NaCuF4 (Cmc21) by r2SCAN meta-GGA → mean atomic volume 12.3 Å³ per atom
hexagonal KSnAs (P63mc) by DFT (PBE) → density ρ 3.94 g/cm³, energy above the convex hull of competing phases -40 meV atom⁻¹, cohesive energy 2.74 eV/atom